Computed values

compound	space group	theory	K/G	longitudinal sound velocity [km/s]	shear-wave speed cs [km/s]	vm [km/s]	T_Debye [K]	κ_min [W/m·K]
orthorhombic WO(PO₄)	P2₁2₁2₁, orthorhombic	r2SCAN+U	1.14	5.24	3.33	3.66	454	1.1